First-principles data

Crystal & System & Theory & Remark & Result \\
\hline
Br-terminated Si(100)-(2×1) (one Br per dimer atom) & etch step (*Si)2(*SiBr)SiBr + HCl(g) → (*Si)2SiBrCl + *SiHBr (HCl breaking the Si-Si dimer bond), 1.18 nm² slab model & r2SCAN+rVV10 & - & new Si-Cl bond length in the product 2.07 Å; new Si-H bond length in the product 1.51 Å \\
hydroxylated α-cristobalite SiO₂(101) (4.9 OH/nm², single silanols) & etch step (*O)3Si(OCH3) + HCl(g) → (*O)2SiCl(OCH3) + *OH (HCl breaking the Si-O back bond), 1.63 nm² slab model & r2SCAN+rVV10 & - & new Si-Cl bond length in the product 2.07 Å; new O-H bond length in the product 0.96 Å \\
Si₀.₅Ge₀.₅(100) 2×1 with a single Cl bonded to each dimer atom & etch step (*Ge)(*Si)SiCl2 + Cl2(g) → (*Si)SiCl3 + *GeCl (Cl2 breaking the Si-Ge back bond; once the site has reacted with 1 Cl2), A = 1.22 nm² per surface cell & r2SCAN+rVV10 & includes the strain of a crowded layer; one random arrangement of the alloy & new Si–Cl bond length in the product 2.08 Å; new Ge–Cl bond length in the product 2.26 Å \\